Computed values

We ran r²SCAN on ZrNbAl4 (F-43m, cubic) and found that its volume per atom is 17 Å³/atom.
When Ba9Te2Se (C2/m, monoclinic) is calculated with GGA-PBEsol, the volume per atom is 53 Å³/atom.
When MnRhPtSn (F-43m, cubic) is calculated with r²SCAN, the volume per atom is 16 Å³/atom.
We ran GGA-PBEsol on AgRhPt2Al4 (P4mm, tetragonal) and found that its volume per atom is 14 Å³/atom.
We ran HSE on Ca2IrPtZn (Cm) and found that its volume per atom is 21 Å³/atom.
When Zn3SnTe4 (I-42m, tetragonal) is calculated with DFT-LDA, the volume per atom is 31 Å³/atom.
We ran HSE12s on HfTaTi4 (C2/m, monoclinic) and found that its volume per atom is 18 Å³/atom.
We ran r²SCAN on Ba3Sc2ZrO9 (P-3m1, trigonal) and found that its volume per atom is 15 Å³/atom.
We ran rev-vdW-DF2 on MAX-phase Ti2CGe and found that its volume per atom is 13 Å³/atom.
When Ra2ZnF6 (P-3m1) is calculated with mBEEF, the volume per atom is 16 Å³/atom.
We ran HSE on LaCu2Ga (R-3m) and found that its volume per atom is 20 Å³/atom.
We ran r²SCAN on InGaPSb (R3m, rhombohedral) (ε_[0001] = +2.4%, uniaxial) and found that its volume per atom is 28 Å³/atom.